Computed values

MgNiGaO4 (Imma), -0.5% biaxial strain in the (100) plane / PBEsol+DMFT / largest local d moment surviving at long times in the paramagnet: 0.950 μ_B / largest instantaneous d-shell magnetic moment: 1.361 μ_B / QP mass enhancement: 3.945
Al8Cr (I4/mmm, #139) / PBEsol+DMFT / largest local d moment surviving at long times in the paramagnet: 2.262 μ_B / largest instantaneous d-shell magnetic moment: 2.873 μ_B
LaZrNi2Ge2 (P-3m1) / PBEsol+DMFT / largest local d moment surviving at long times in the paramagnet: 0.063 μ_B / largest instantaneous d-shell magnetic moment: 1.014 μ_B / QP mass enhancement: 1.170
CrFe3Te4 (P-43m) / PBEsol+DMFT / largest local d moment surviving at long times in the paramagnet: 2.154 μ_B / largest instantaneous d-shell magnetic moment: 2.590 μ_B